{"compound": "non-crystalline InGaZnO4", "system": "In atom (bonded to 6 O; 3.29 Å from the defect) at interstitial H (charge -1; as H on metal; nearest metals Ga at 1.7 Å, Zn at 1.7 Å, Ga at 3.0 Å, In at 3.3 Å and Ga at 3.4 Å)", "method": "LAK on r2SCAN geometries", "remark": "such values missed their lab check, which had only other elements; a learned potential made the glass; the structure isn't a minimum in HSE06; usually not the lowest form at this charge", "quadrupole coupling C_Q of ¹¹⁵In [MHz]": 124}